bismuth antimonide in R3m / PBE+D3(BJ) / volume per atom 32 Å³ per atom
CdMgHF3 in Cmcm / GGA-PBEsol / theoretical band gap Eg 4.2 eV
wurtzite AlP in P63mc, on the lattice of GaP / GGA-PBE (remark: without LO-TO splitting) / ω_max(Γ) 427 cm⁻¹
Pt3TiSe8 in C2/m / r2SCAN+D3(BJ) / electronic DOS in a window of about ±0.4 eV centered on the Fermi energy 0.254 states/eV per atom
Sb2O2ClBr, isolated sheet, +2.4% uniaxial strain in its plane, at right angles to a shortest lattice vector / GGA-PBEsol / CBM effective mass 0.26 m_0
Ta2ScYO8 in C2, +0.5% biaxial strain in the (001) plane / GGA-PBE / strain energy per atom 0.289 meV per atom / mean in-plane stress (negative in compression) 1.094 GPa
Bi2Sb2SeTe5 in Cm / r2SCAN+D3(BJ) (remark: doubtful: it includes the strain energy of another functional's geometry) / ΔEf -0.2 eV/atom
TaTiSi2 in P-6m2, -3.6% biaxial strain in the (010) plane / PET-OMAD-S (machine-learned potential) / volume per atom 15 Å³ per atom
Li2Cr3TeO8 in R-3m, +2.25% biaxial strain in the (10-10) plane / GGA-PBEsol / lattice parameter c 15.50 angstrom / crystallographic density Dx 4.549 g cm⁻³ / mean nearest-neighbor separation 1.994 angstrom / shortest O–X distance (X in the first shell) 1.972 angstrom / longest O–X distance (X = first-shell neighbor) 2.221 angstrom / εzz (z normal to the (10-10) plane) -1.539 %
hafnium silicate in Cmmm, at 6 GPa / GW (G0W0 from PBE) / theoretical band gap Eg 3.8 eV; vs experimental value: HfSiO4 (amorphous) at ambient pressure: band gap = 6.0 eV
BiSbSe3, isolated sheet, +1% biaxial strain in its plane / GGA-PBEsol / theoretical band gap Eg 0.5 eV
AlIn3N4 in Pm-3m / DFT-LDA / incompressibility 204 GPa
KBiZr2O6 in Pmm2, +1.2% uniaxial strain along [010] / GGA-PBE (remark: doubtful) / CBM effective mass 1.32 m_0
AlIn3Pd2 in Cmmm / PET-OMat-S (machine-learned potential) / incompressibility 74 GPa
AlSb in F-43m, -3.6% biaxial strain in the (001) plane / GGA-PBE / frequency of the lowest Γ-point optical mode (negative values denote imaginary frequencies) 314.8 cm⁻¹
Cd2Mg2Se3Te in P3m1 / r2SCAN meta-GGA / frequency of the lowest Γ-point optical mode (negative values denote imaginary frequencies) 29.41 cm⁻¹